Calculated properties

| formula | system | method | remark | segregation energy from a substitutional site in bulk Cu (negative if bound) [eV] |
|---|---|---|---|---|
| Ni segregated at the Σ5 (310)[001] symmetric tilt grain boundary in fcc Cu | substituting on the most open Cu site, one solute atom per 0.81 nm² | r2SCAN | this method missed its lab check | 0.22 |